Computed values

When a vacancy on the Sn sublattice (V_Sn) in rutile SnO2 (P42/mnm) (charge -3, spin 1/2, about C1 symmetry, nucleus: Sn with 6 O at 1.96 to 2.11 Å, 3.84 Å from the atom with the most spin) is calculated with r2SCAN on HSE06 geometries (remark: the isotropic part lacks core polarization), the isotropic ¹¹⁹Sn hyperfine coupling a is 28.4 MHz and the axial ¹¹⁹Sn hyperfine coupling b (A∥ = a + 2b) is -0.45 MHz.